| compound | case | method | remark | result |
|---|---|---|---|---|
| a-InGaO (In:Ga = 1:1) | O atom (bonded to 1 In and 2 Ga; 3.99 Å from the defect) at an O vacancy (charge 0; the missing O was bonded to 3 In; nearest metals In at 1.8 Å, In at 2.0 Å, In at 2.0 Å, Ga at 3.2 Å and In at 3.6 Å) | r2SCAN | such values missed their lab check; a learned potential made the glass | ¹⁷O NMR quadrupolar coupling parameter C_Q 6.14 MHz; η_Q 0.42 |
| amorphous InGaZnO4 generated with a cooling rate of 3 K/ps | O atom (bonded to 2 In and 2 Zn; 3.83 Å from the defect) at interstitial H (charge -1; as a hydroxyl; nearest metals Ga at 2.4 Å, Ga at 2.4 Å, Zn at 2.5 Å, In at 3.1 Å and In at 3.2 Å) | LAK on r²SCAN geometries | such values missed their lab check; a learned potential made the glass; metals trap two of the electrons, and in HSE06 such forms are almost never as stable as charge +1; includes a lasting rearrangement of the glass; the sign means little, as η is near 1 | ¹⁷O NMR quadrupolar coupling parameter C_Q -2.74 MHz |
| amorphous phase of In-Ga-Zn-O with 4:2:3 cation stoichiometry | O atom (bonded to 3 In and 1 Zn at 2.01 to 2.33 Å), quenched, defect-free, sample ID 1 | r²SCAN with semicore states | such values missed their lab check; a learned potential made the glass | ¹⁷O NMR quadrupolar coupling parameter C_Q 2.54 MHz |
| amorphous phase of In-Ga-Zn-O with 1:3:2 cation stoichiometry | O atom (bonded to 1 In, 1 Ga and 2 Zn; 2.96 Å from the defect) at interstitial H (charge +1; as a hydroxyl; nearest metals Zn at 2.5 Å, In at 2.7 Å, Zn at 2.8 Å, Ga at 3.0 Å and Zn at 3.0 Å) | LAK on r²SCAN geometries | such values missed their lab check; a learned potential made the glass | ¹⁷O NMR quadrupolar coupling parameter C_Q -4.25 MHz |
| amorphous phase of In-Ga-Zn-O with 2:1:3 cation stoichiometry | O atom (bonded to 2 In and 1 Ga at 1.85 to 2.34 Å), quenched, defect-free, sample ID 1 | LAK on r²SCAN geometries | such values missed their lab check; a learned potential made the glass | ¹⁷O NMR quadrupolar coupling parameter C_Q -4.90 MHz |
| amorphous In-Ga-Zn oxide (In:Ga:Zn = 1:1:2) | O atom (bonded to 1 In and 3 Zn; 3.17 Å from the defect) at interstitial H (charge -1; as a hydroxyl; nearest metals Zn at 2.4 Å, Zn at 2.5 Å, Zn at 2.6 Å, In at 2.8 Å and Zn at 3.1 Å) | r2SCAN | such values missed their lab check; a learned potential made the glass; it may ionize in a larger cell; metals trap two of the electrons, and in HSE06 such forms are almost never as stable as charge +1 | ¹⁷O NMR quadrupolar coupling parameter C_Q -2.34 MHz; η_Q 0.28 |
| amorphous In-Ga-Zn oxide (In:Ga:Zn = 5:1:6) | O atom (bonded to 2 In and 2 Zn; 2.53 Å from the defect) at an O vacancy holding one H (charge +1; as H on metal; the missing O was bonded to 2 In and 2 Zn; nearest metals Zn at 2.0 Å, In at 2.2 Å, Zn at 2.2 Å, In at 2.3 Å and Ga at 3.7 Å) | LAK on r²SCAN geometries | such values missed their lab check; a learned potential made the glass; the sign means little, as η is near 1 | ¹⁷O NMR quadrupolar coupling parameter C_Q -2.30 MHz |
| glassy Ga2O3 | O atom (neighbours Ga at 1.84 Å (which has 4 O), Ga at 1.89 Å (5 O), Ga at 2.13 Å (5 O); 2.47 Å from the defect) at an O vacancy holding one H (charge -1; as H on metal; the missing O was bonded to 3 Ga; nearest metals Ga at 1.3 Å, Ga at 1.6 Å, Ga at 2.6 Å, Ga at 3.5 Å and Ga at 3.5 Å) | LAK on r²SCAN geometries | such values missed their lab check; a learned potential made the glass; metals trap two of the electrons, and in HSE06 such forms are almost never as stable as charge +1 | ¹⁷O NMR quadrupolar coupling parameter C_Q -2.80 MHz; η_Q 0.86 |
| amorphous In-Ga-Zn oxide (In:Ga:Zn = 5:1:3) | O atom (neighbours Zn at 1.88 Å (which has 4 O), Zn at 1.91 Å (4 O), In at 2.07 Å (5 O); 3.73 Å from the defect) at an O vacancy (charge 0; the missing O was bonded to 3 In; nearest metals In at 2.0 Å, Zn at 2.2 Å, In at 2.4 Å, In at 2.5 Å and In at 2.9 Å) | LAK on r²SCAN geometries | such values missed their lab check; a learned potential made the glass; the structure isn't a minimum in HSE06; it may ionize in a larger cell | ¹⁷O NMR quadrupolar coupling parameter C_Q 4.00 MHz; η_Q 0.73 |
| amorphous phase of In-Ga-Zn-O with 2:2:1 cation stoichiometry | O atom (of a hydroxyl; neighbours Zn at 2.00 Å (which has 4 O), Ga at 2.01 Å (6 O), In at 2.31 Å (6 O); H at 0.975 Å; 0.98 Å from the defect) at interstitial H (charge -1; as a hydroxyl; nearest metals Ga at 2.4 Å, In at 2.4 Å, Zn at 2.5 Å, Zn at 2.7 Å and In at 3.1 Å) | HSE06 on r²SCAN geometries | such values missed their lab check; a learned potential made the glass; metals trap two of the electrons, and in HSE06 such forms are almost never as stable as charge +1; includes a lasting rearrangement of the glass | ¹⁷O NMR quadrupolar coupling parameter C_Q -5.33 MHz; η_Q 0.34 |
| amorphous phase of In-Ga-Zn-O with 4:1:1 cation stoichiometry | O atom (bonded to 3 In and 1 Ga; 2.70 Å from the defect) at interstitial H (charge -1; as a hydroxyl; nearest metals In at 2.4 Å, In at 2.4 Å, In at 2.5 Å, In at 2.9 Å and Ga at 3.0 Å) | r2SCAN | such values missed their lab check; a learned potential made the glass; metals trap two of the electrons, and in HSE06 such forms are almost never as stable as charge +1; includes a lasting rearrangement of the glass | ¹⁷O NMR quadrupolar coupling parameter C_Q 2.24 MHz; η_Q 0.79 |
| amorphous phase of In-Ga-Zn-O with 2:1:1 cation stoichiometry | O atom (bonded to 2 In and 2 Zn; 3.83 Å from the defect) at interstitial H (charge -1; as H on metal; nearest metals Zn at 1.6 Å, In at 2.0 Å, In at 2.4 Å, Zn at 2.8 Å and Ga at 3.7 Å) | LAK on r²SCAN geometries | such values missed their lab check; a learned potential made the glass; usually not the lowest form at this charge; includes a lasting rearrangement of the glass | ¹⁷O NMR quadrupolar coupling parameter C_Q -2.39 MHz |